cubic MgScIrNi(110) surface in F-43m, 8.8 Å thick film
functional: vdW-DF3-opt2
DOS within ~0.2 eV of E<sub>F</sub>: 0.433 states/eV per atom